In3GaPAs3 [P3m1] by HSE06 -> heat of formation -0.35 eV/atom
Sn4Si3Ge [P3m1] by OFR2 (remark: doubtful: it includes the strain energy of another functional's geometry) -> heat of formation 0.09 eV/atom
copper phosphide (Cu3P) [P6_3cm] by HSE06 (remark: doubtful: it includes the strain energy of another functional's geometry) -> heat of formation -0.10 eV/atom [experiment: formation enthalpy -125 kJ/mol]
W-Pt compound WPt12 [Im-3] by r²SCAN -> heat of formation -0.07 eV/atom